Computed values

Q: What does DD-RSH-CAM give for an arsenic dopant on a tantalum site in B-tantalum pentoxide (C2/c) (remark: the carriers may be the host's own; a charge may not be stable)?
A: The (2+/+) charge transition level above the VBM is 1.16 eV and the (2+/+) charge transition level below the CBM is 4.50 eV.

Task: estimate the rev-vdW-DF2 result for adsorbed layer of C atoms on Rh(111) (1.01 nm² cell) (remark: a forced packing, past saturation).
Answer: average formation energy per adsorbed species at 13.9 per square nanometre, relative to CH4 and H2 in the gas phase 2.83 eV